Calculated properties

When the Zr_Al-H_i associate in α-alumina (space group No. 167) (charge -1, spin 1/2, about C1 symmetry, nucleus: O with 3 Al at 1.82 to 1.92 Å and 1 Zr at 2.07 Å, 2.07 Å from the atom with the most spin) is calculated with r2SCAN on HSE06 geometries, the e²qQ/h for ¹⁷O is 2.68 MHz and the net spin within the atom's Voronoi cell is 0.045 electrons.
We ran r2SCAN on HSE06 geometries on the Ti_Hf-Y_Hf associate in m-hafnium oxide (charge 0, spin 1/2, about C1 symmetry, nucleus: O with 3 Hf at 2.04 to 2.15 Å, 2.69 Å from the atom with the most spin) (remark: a lower, rearranged state exists) and found that its e²qQ/h for ¹⁷O is -0.43 MHz and its net spin within the atom's Voronoi cell is 0.043 electrons.